First-principles data

Task: estimate the DFT (PBEsol) result for substitutional cobalt on the zinc site in ZnInGaO4 (indium gallium zinc oxide) (#160) (ordered model, neutral, 3 unpaired electrons) (remark: sensitive to a small gap between the defect's levels).
Answer: force constant k of the Co–O stretch (3 nearest O atoms) 5.2 eV/Å², spring constant along the line from cobalt to the 4th closest oxygen atom 3.8 eV/Å² and spring constant along the line from cobalt to the 5th closest oxygen atom -0.7 eV/Å²